First-principles data

PBEsol ΔSCF on HSE06 geometries run on HfO2/SiO2 on Si(001) (model 2), O atom (bonded to 1 Si at 1.62 Å and 2 Hf at 2.18 to 2.31 Å; 0.1 Å into the amorphous SiO2 from the SiO2/HfO2 interface nearest the channel's lower face) in a stack (remark: atoms' shifts narrowly missed their lab check; one small model of the interface) finished: core-level O 1s binding-energy shift (relative to the mean line inside the amorphous SiO2 on the channel's upper face) = -0.74 eV, initial-state part of the O 1s shift (relative to the mean line inside the amorphous SiO2 on the channel's upper face) = -0.17 eV, final-state (screening) part of the O 1s shift (relative to the mean line inside the amorphous SiO2 on the channel's upper face) = -0.57 eV
LAK ΔSCF on r2SCAN geometries run on a-InGaZnO₄, O atom (neighbours Ga at 1.88 Å (which has 4 O), Zn at 1.99 Å (4 O), Zn at 2.11 Å (4 O), In at 2.26 Å (5 O); 1.75 Å from the defect) at an O vacancy (charge +2; the missing O was bonded to 1 In and 2 Zn; nearest metals In at 2.2 Å, Zn at 2.4 Å, Zn at 2.5 Å, Ga at 2.7 Å and Ga at 2.8 Å) (remark: not checked against measurements; a learned potential made the glass; without the cell's charged background, about 0.2 eV higher per unit of positive charge) finished: core-level O 1s binding-energy shift (relative to its element's mean in the defect-free film) = 0.79 eV
r2SCAN ΔSCF on r2SCAN+rVV10 geometries run on Si₀.₅Ge₀.₅(100)-(2×1) with the dangling bond of every dimer atom saturated by one H, O atom (bonded to 2 Si of the surface) of reacted N2O (split into N2 (with no bond to the surface) and O (on Si)), surface coverage 0.82 nm⁻² (remark: not checked against measurements; one random arrangement of the alloy; other products may be lower) finished: core-level O 1s binding-energy shift (relative to O bonded to N in gaseous N2O) = -5.95 eV, initial-state part of the O 1s shift (relative to O bonded to N in gaseous N2O) = -2.48 eV, final-state (screening) part of the O 1s shift (relative to O bonded to N in gaseous N2O) = -3.47 eV
PBEsol ΔSCF on r2SCAN+rVV10 geometries run on Ir(111), with a quarter layer of O in fcc hollows (2×2), O atom (bonded to O, and to 2 Ir of the surface) of intact adsorbed O2, coverage 0.98 per nm² (remark: not checked against measurements) finished: core-level O 1s binding-energy shift (relative to O bonded to 2 H in gaseous H2O, after adding the adsorbate-free surface's work function) = -2.58 eV